Computed values

crystal; case; method; Al height change z(89.08 fs) − z(0) [Å]
bare α-Al2O3(0001); recoil ejection of Al from the surface, outward normal impulse on the aluminum atom, bound to the surface via 6 oxygen neighbors and recessed 1.01 Å from the highest atom, recoil energy 25.2 eV, one trajectory in a 1.37 nm² cell at 0 K; r²SCAN molecular dynamics; 6.51